* hexagonal Zr₃Ag₄Ge₂ in P-62m, #189, -3% (0001) biaxial strain, out-of-plane dimension fixed: GGA-PBE DOS near E_F (about ±0.2 eV) 0.415 states/eV per atom, strain energy E_s 27.89 meV atom⁻¹, mean biaxial stress (tension positive) -8.429 GPa
* tetragonal Ca₂AlNbO₆ in P4/mmm, #123: PW91 (remark: doubtful) harmonic mean of the directional hole effective masses 1.206 m0